Crystal & Symmetry & Case & Theory & Result \\
\hline
B$_2$NP & P$\bar{4}$m2, tetragonal & biaxially strained by +1.2% in the (110) plane & DFT (PBEsol) & strain energy E$_s$ 4.023 meV per atom; avg. in-plane stress (+ = tension) 6.290 GPa \\
PbZrBa$_2$O$_6$ & Fm$\bar{3}$m, cubic & uniaxial strain ε = +0.5% along [111] & WC & strain energy E$_s$ 0.211 meV per atom; uniaxial stress (+ tensile, − compressive) 0.939 GPa \\
Cd5S3Se2 & I-4m2 & +2% uniaxial strain along [001], other dimensions held & r2SCAN meta-GGA & strain energy E$_s$ 2.258 meV per atom; uniaxial stress (+ tensile, − compressive) 1.337 GPa \\
Pt2Mo-type VNi2 & Immm & -1.6% biaxial strain in the (001) plane & PET-OMAD-S (machine-learned potential) & strain energy E$_s$ 7.840 meV per atom; avg. in-plane stress (+ = tension) -7.292 GPa \\
Mg2CdZnO4 & P4mm & -4.5% biaxial strain in the (001) plane, other dimensions held & MACE-MPA-0+D3(BJ) (machine-learned potential) & strain energy E$_s$ 58.38 meV per atom; avg. in-plane stress (+ = tension) -21.74 GPa \\
ZnCd$_4$S$_4$Se & R3m, rhombohedral & biaxially strained by +2.4% in the (0001) plane & PET-OMat-S (machine-learned potential) & strain energy E$_s$ 8.465 meV per atom; avg. in-plane stress (+ = tension) 2.169 GPa \\
Ba2Sb & I4/mmm & -1% uniaxial strain along [110] & r2SCAN meta-GGA & strain energy E$_s$ 0.541 meV per atom; uniaxial stress (+ tensile, − compressive) -0.420 GPa \\
MoV$_6$ & R$\bar{3}$, rhombohedral & biaxially strained by -1.5% in the (0001) plane & MACE-MPA-0 (machine-learned potential) & strain energy E$_s$ 3.384 meV per atom; avg. in-plane stress (+ = tension) -2.818 GPa \\
1T-HfS$_2$ & - & (0001) biaxial strain, ε$_∥$ = +1.5%, ε$_⊥$ = 0 & DFT-LDA & strain energy E$_s$ 5.311 meV per atom; avg. in-plane stress (+ = tension) 2.659 GPa \\
In2Al3P4Sb & R3m & +2% biaxial strain in the (11-20) plane & PET-OMat-S (machine-learned potential) & strain energy E$_s$ 7.809 meV per atom; avg. in-plane stress (+ = tension) 2.484 GPa \\
Ga$_2$PAs & P3m1, trigonal & biaxially strained by -1% in the (0001) plane & r2SCAN meta-GGA & strain energy E$_s$ 2.845 meV per atom; avg. in-plane stress (+ = tension) -2.005 GPa \\
rhombohedral SnCdO$_3$ & - & uniaxial strain ε = +1.5% along [11$\bar{2}$0] & DFT-LDA & strain energy E$_s$ 1.613 meV per atom; uniaxial stress (+ tensile, − compressive) 2.732 GPa \\
Al$_2$SrC$_2$ & P$\bar{3}$m1, trigonal & biaxially strained by +1.6% in the (0001) plane & r2SCAN meta-GGA & strain energy E$_s$ 6.493 meV per atom; avg. in-plane stress (+ = tension) 4.506 GPa \\
InBiTa2O8 & P-1 & -0.8% biaxial strain in the (001) plane & r2SCAN meta-GGA & strain energy E$_s$ 1.329 meV per atom; avg. in-plane stress (+ = tension) -2.130 GPa \\
B20 RuSi & - & (111) biaxial strain, ε$_∥$ = -3%, ε$_⊥$ = 0 & PET-MAD-S 1.6 (machine-learned potential) & strain energy E$_s$ 30.83 meV per atom; avg. in-plane stress (+ = tension) -13.44 GPa \\
Zn$_4$Cd$_2$S$_3$Se$_3$ & P3m1, trigonal & (10$\bar{1}$0) biaxial strain, ε$_∥$ = +1%, ε$_⊥$ = 0 & Stillinger-Weber (force field) & strain energy E$_s$ 2.346 meV per atom; avg. in-plane stress (+ = tension) 1.641 GPa \\
chalcopyrite CuGaS2 & I-42d & +1.5% biaxial strain in the (001) plane & r2SCAN meta-GGA & strain energy E$_s$ 2.640 meV per atom; avg. in-plane stress (+ = tension) 1.491 GPa \\
Bi$_2$OS$_2$ & P4/nmm, tetragonal & shear strain of +2.25% between the [001] and [100] directions & r2SCAN+D3(BJ) & strain energy E$_s$ 0.502 meV per atom; shear stress 0.331 GPa \\
TiHfO$_4$ & I4$_1$md, tetragonal & uniaxial strain ε = +1.2% along [001] & DFT (PBEsol) & strain energy E$_s$ 1.949 meV per atom; uniaxial stress (+ tensile, − compressive) 4.537 GPa \\
akimotoite (MgSiO$_3$) & R$\bar{3}$, rhombohedral & shear strain of +4.5% between the [11$\bar{2}$0] and [0001] directions & DFT (PBEsol) & strain energy E$_s$ 5.689 meV per atom; shear stress 4.579 GPa \\
SrCO$_3$ & R3m, rhombohedral & +2% [1$\bar{1}$00] uniaxial strain, lateral dimensions fixed & DFT (PBEsol) & strain energy E$_s$ 2.250 meV per atom; uniaxial stress (+ tensile, − compressive) 2.761 GPa \\
Ti$_2$HfSiC$_4$ & P3m1, trigonal & biaxially strained by +0.8% in the (0001) plane & TM & strain energy E$_s$ 1.092 meV per atom; avg. in-plane stress (+ = tension) 1.703 GPa \\
AlCoIrZr & F$\bar{4}$3m, cubic & biaxially strained by +2.4% in the (001) plane & MACE-MPA-0 (machine-learned potential) & strain energy E$_s$ 9.675 meV per atom; avg. in-plane stress (+ = tension) 4.540 GPa \\
SnGeO$_2$ & P4mm, tetragonal & biaxially strained by -3% in the (001) plane & rVV10 & strain energy E$_s$ 18.32 meV per atom; avg. in-plane stress (+ = tension) -6.005 GPa \\
NaCuC2 & P4/mmm & +1% uniaxial strain along [100], other dimensions held & MACE-MPA-0 (machine-learned potential) & strain energy E$_s$ 0.231 meV per atom; uniaxial stress (+ tensile, − compressive) 0.414 GPa \\
Pt2IBr3 & P1 & -3% biaxial strain in the (001) plane, other dimensions held & r2SCAN meta-GGA & strain energy E$_s$ 5.498 meV per atom; avg. in-plane stress (+ = tension) -1.059 GPa \\
L12 InPt$_3$ & Pm$\bar{3}$m, cubic & biaxially strained by +1.6% in the (111) plane & PET-OMAD-S (machine-learned potential) & strain energy E$_s$ 7.371 meV per atom; avg. in-plane stress (+ = tension) 4.439 GPa \\
Mg$_3$RbCsSiAs$_4$ & P2, monoclinic & shear strain of +3% between the [010] and [100] directions & DFT (PBEsol) & strain energy E$_s$ 1.931 meV per atom; shear stress 0.763 GPa \\
BiHgLiF$_6$ & P3, trigonal & uniaxial strain ε = +0.5% along [0001] & r2SCAN meta-GGA & strain energy E$_s$ 0.073 meV per atom; uniaxial stress (+ tensile, − compressive) 0.396 GPa \\
Ba2LaNbO6 & I4/m & +1.6% uniaxial strain along [100] & DFT (PBEsol) & strain energy E$_s$ 1.495 meV per atom; uniaxial stress (+ tensile, − compressive) 1.897 GPa \\
kesterite-type ZnCu$_2$GeTe$_4$ & - & biaxially strained by -1.5% in the (001) plane & optPBE-vdW & strain energy E$_s$ 2.417 meV per atom; avg. in-plane stress (+ = tension) -0.911 GPa \\
33R-SiC & R3m & +0.5% biaxial strain in the (11-20) plane & PET-OMat-S (machine-learned potential) & strain energy E$_s$ 0.826 meV per atom; avg. in-plane stress (+ = tension) 2.565 GPa \\